H3O⁺-assisted Si–O bond cleavage by HF in the low-k organosilicate cluster model Si(OSiH3)2(CH3)-OSiH3 in aqueous solution, explicit solvation by 3 extra waters, 1 molar etchant in preassociated form, direct channel, not via an adduct / ωB97M-V/SMD//B3LYP-D4 (remark: this method missed its lab check) / gas-phase electronic energy component of the Gibbs free energy of activation at 25 °C 22.7 kJ mol⁻¹ / ΔΔG‡_solv (continuum model, 25 °C) -13.6 kJ mol⁻¹ / ZPE contribution to ΔG‡ at 25 °C 12.8 kJ mol⁻¹ / thermal contribution to the activation enthalpy (excluding zero-point energy) at 25 °C -2.3 kJ mol⁻¹ / entropy term (-TΔS) of the free energy barrier at 25 °C 62.9 kJ mol⁻¹
SiCl2I on a C54 TiSi2(131) surface terminated by both Si and Ti atoms (indexed with a < b < c) / rev-vdW-DF2 (remark: this method missed its lab check) / energy of formation from HCl(g), SiH4(g), HI(g) and H2(g) -4.74 eV
dissociative step AlI → Al + I with all species adsorbed on Al/Ni-terminated NiAl(110) / harmonic transition-state theory on r2SCAN+rVV10//rev-vdW-DF2 (remark: the same calculation in rev-vdW-DF2 missed its lab check on barriers) / log10(kf/s⁻¹) at 200 °C 4.0 / log10(kf/s⁻¹) at 300 °C 5.5 / log10(kf/s⁻¹) at 400 °C 6.5 / log10 of the site-normalized backward rate constant in s⁻¹ at unit coverages, 300 °C 10.2 / log10 of the fraction of gas-phase collisions with the surface that lead to reaction at 300 °C 0.0
aqueous conversion of [RuO(OH)4] (distorted square pyramidal, singlet) to [RuO2(OH)2(H2O)] (trigonal bipyramidal, triplet), balanced with H2O(l) / ωB97M-V/SMD//B3LYP-D4 with no outer waters (remark: not checked against measurements) / standard Gibbs free energy change at 25 °C 28.6 kJ mol⁻¹
monoclinic HfO2 in P21/c, silicon-for-hafnium substitution adjacent to a carbon-for-oxygen substitution (Si_Hf–C_O), charge +1, spin 1/2, on the O site with 4 Hf at a mean 2.20 Å, about C1 symmetry, nucleus: C with 1 O at 1.44 Å, 1 Si at 1.85 Å and 2 Hf at 2.37 to 2.75 Å, part of the defect and with the most spin / hybrid DFT (HSE06) (remark: this charge is never the stable one) / ¹³C isotropic hyperfine parameter a_iso 102 MHz / dipolar ¹³C hyperfine coupling constant T (A∥ = a_iso + 2T) 69.0 MHz / integrated spin magnetization in the atom's Voronoi volume 0.734 electrons / s-projected spin magnetization within the atom's PAW sphere 0.027 electrons / spin-up minus spin-down p occupation in the atom's PAW sphere 0.370 electrons
CFI⁺ formation from gaseous CFClI⁺ by neutral loss of Cl / ωB97M-V//ωB97X-D3(BJ) (remark: not checked against measurements) / dissociation energy at 0 K 4.21 eV
InGaZnO4 in P2/m, vacancy on the gallium sublattice (V_Ga), Ga and Zn ordered in rows, charge -2, spin 1/2, about Cs symmetry, nucleus: In with 6 O at 2.10 to 2.25 Å, 3.49 Å from the atom with the most spin / DD-PBE0 on HSE06 geometries (remark: this charge is never the stable one; a lower, rearranged state exists; the state is in doubt; the isotropic part lacks core polarization) / ¹¹⁵In isotropic hyperfine constant -4.21 MHz / anisotropic ¹¹⁵In hyperfine interaction constant b (A∥ = a + 2b) 0.25 MHz
dehydrated amorphous SiO2 surface exposing strained silicon atoms and bearing 1.4 free OH groups per square nanometer, C atom (bonded to 3 H and Si; C-Si 1.86 Å; one of 2 alike) of intact adsorbed SiMe3(OEt), θ = 0.69 nm⁻² / PBEsol ΔSCF on r2SCAN+rVV10 geometries (remark: its lab check passed, but had no case like this; one small patch, and a learned potential made the glass; the surface is metastable, as it has a lower form) / C 1s XPS peak position on a binding-energy scale zeroed at the adsorbate-free surface's vacuum level and calibrated with one measured line 290.58 eV